Calculated properties

| formula | space group | method | interband ε2 (0.5 eV) | interband ε2 (0.75 eV) | interband ε2 (1 eV) | interband ε2 (1.25 eV) | interband ε2 (1.5 eV) | interband ε2 (2 eV) |
|---|---|---|---|---|---|---|---|---|
| Bi4 Pd3 Sr2 | Fmmm | r2SCAN+rVV10 | 45 | 38 | 28 | 23 | 24 | 17 |
| Au5 La4 Sr1 | P4/mmm | r²SCAN | 58 | 39 | 24 | 16 | 13 | 15 |